CaGe<sub>2</sub>O<sub>5</sub> (P-1, #2) was studied in r²SCAN, where its volumetric mass density equals 4.85 g cm⁻³, its ΔE vs. competing phases equals -11 meV per atom and its cohesion energy equals 5.29 eV per atom. In the lab, CaGe2O5 (phase not stated) shows a density of 4.86 g/cm³.